tetragonal LaIr2GaGe (space group P4/nmm) | r²SCAN | reflectance (450 nm): 49 % | reflectance (550 nm): 50 % | reflectance (633 nm): 45 % | reflectance (650 nm): 47 %